{"compound": "tetragonal Fe5Ir4", "space_group": "I4/mmm", "method": "DFT (PBEsol)", "remark": "not the ground state", "bulk modulus [GPa]": 239}
{"compound": "tetragonal FeNi5W2", "space_group": "I4/mmm", "method": "DFT (PBEsol)", "bulk modulus [GPa]": 277}
{"compound": "monoclinic HfZrTaTiO8", "space_group": "P2", "method": "SevenNet-l3i5 (machine-learned potential)", "bulk modulus [GPa]": 158}
{"compound": "monoclinic Rb2O4ICl", "space_group": "C2/m", "method": "MACE-MPA-0 (machine-learned potential)", "bulk modulus [GPa]": 19}
{"compound": "orthorhombic Cd2Hg4Zn6Te3Se9", "space_group": "Fmm2", "method": "MACE-MPA-0 (machine-learned potential)", "bulk modulus [GPa]": 45}
{"compound": "trigonal IrPt4Ni7", "space_group": "P-3m1", "method": "DFT (PBEsol)", "bulk modulus [GPa]": 255}
{"compound": "orthorhombic MgCdZnSe3", "space_group": "Imm2", "method": "PET-OMat-S (machine-learned potential)", "bulk modulus [GPa]": 48}
{"compound": "orthorhombic Fe3Co2Ni7", "space_group": "Pmmm", "method": "EAM (force field)", "bulk modulus [GPa]": 160}
{"compound": "orthorhombic Ta5MoPt10", "space_group": "Immm", "method": "PET-OMAD-S (machine-learned potential)", "bulk modulus [GPa]": 256}
{"compound": "tetragonal Nb4GaGe", "space_group": "P4/mcc", "method": "DFT (PBEsol)", "bulk modulus [GPa]": 188}
{"compound": "rhombohedral AlZn2SbO6", "space_group": "R3", "method": "DFT (PBEsol)", "bulk modulus [GPa]": 203}
{"compound": "NaLi3O4", "space_group": "C2/m", "method": "SevenNet-l3i5 (machine-learned potential)", "bulk modulus [GPa]": 47}
{"compound": "thortveitite-type Cd2V2O7", "method": "DFT (PBEsol)", "bulk modulus [GPa]": 93}
{"compound": "Si7C4Ge3", "space_group": "R3", "method": "GFN1-xTB (tight binding)", "bulk modulus [GPa]": 129}
{"compound": "monoclinic La5TaNbO12", "space_group": "C2", "method": "MACE-MPA-0 (machine-learned potential)", "bulk modulus [GPa]": 129}
{"compound": "ZrPd2Ag", "space_group": "P4/mmm", "method": "DFT (PBEsol)", "bulk modulus [GPa]": 160}
{"compound": "Hf2Nb3C2N3", "space_group": "C2/m", "method": "DFT (PBEsol)", "bulk modulus [GPa]": 290}
{"compound": "La2IrRhB2N2", "space_group": "P-4m2", "method": "DFT (PBEsol)", "bulk modulus [GPa]": 190}
{"compound": "monoclinic Sc2ZrS", "space_group": "C2/m", "method": "DFT (PBEsol)", "bulk modulus [GPa]": 79}
{"compound": "tetragonal AgPd5Cd2", "space_group": "I4/mmm", "method": "SevenNet-l3i5 (machine-learned potential)", "bulk modulus [GPa]": 128}
{"compound": "rhombohedral Sc4RuCu2Ga", "space_group": "R-3m", "method": "PET-OMAD-S (machine-learned potential)", "bulk modulus [GPa]": 99}
{"compound": "monoclinic Hf3CoGa3", "space_group": "C2/m", "method": "DFT (PBEsol)", "bulk modulus [GPa]": 142}
{"compound": "orthorhombic CaLaY2C8", "space_group": "Imma", "method": "PET-OMAD-S (machine-learned potential)", "bulk modulus [GPa]": 100}
{"compound": "CaMgLa2", "space_group": "P4mm", "method": "MACE-MPA-0 (machine-learned potential)", "bulk modulus [GPa]": 25}